{"compound": "cubic Ta₃TiSi₄ (tantalum titanium silicide)", "space_group": "No. 221", "method": "PET-OMat-S (machine-learned potential)", "frequency of the lowest Γ-point optical mode (negative values denote imaginary frequencies) [1/cm]": -86.57}
{"compound": "rhombohedral Bi₂RuAlO₆ (bismuth ruthenium aluminum oxide)", "space_group": "No. 148", "method": "MACE-MPA-0 (machine-learned potential)", "frequency of the lowest Γ-point optical mode (negative values denote imaginary frequencies) [1/cm]": 87.11}